DFT results

Cs2TaNiSe4 (C2/c, no. 15)
functional: r2SCAN+rVV10
shear elastic modulus: 7 GPa
elastic modulus: 19 GPa

Sc10Ge3Sb3 (Amm2, no. 38)
functional: r²SCAN
shear elastic modulus: 59 GPa
elastic modulus: 143 GPa